First-principles data

crystal & symmetry & system & method & result \\
\hline
monoclinic Na₂Ni₃O₆ & C2/m & transition: Néel & r2SCAN+U fit to orders, mean field & mean-field T_N from exchange constants fitted to magnetic orderings 33 K \\
K9Y4Sb7 & R3m & - & HSE06 hybrid DFT & calculated direct gap Eg^dir 1.10 eV \\
CuO & I4/mmm & double counting: following, kelvin: 600 & PBEsol+DMFT at 600 K, paramagnetic & DMFT gap in the paramagnetic phase 1.5 eV; max. long-lived local moment mz (DMFT, PM phase) 0.8 Bohr magnetons; largest unscreened (instantaneous) local moment along one axis within DMFT 0.93 Bohr magnetons \\
TlBiSe2 & R-3m & - & r2SCAN meta-GGA & net spin moment 0.0 Bohr magnetons per atom \\
FeRhS4 & P21/c & - & r2SCAN meta-GGA & E_f -0.5 eV per atom \\
orthorhombic La₃Al₂Si₂O₅ & Cmmm & - & GGA-PBE & density 5.87 g/cm^3; E_hull (compound itself excluded from the hull) 114 meV atom⁻¹; cohesive energy 6.06 eV per atom; density of states at the Fermi level 0.16 per eV per atom \\
tetragonal Ba₂MnSbO₆ & I4/mmm & - & r2SCAN+U & calculated band gap 0.6 eV \\
cubic LiNbIrIn & F4̄3m & - & r2SCAN meta-GGA & atomic volume 16 Å^3/atom \\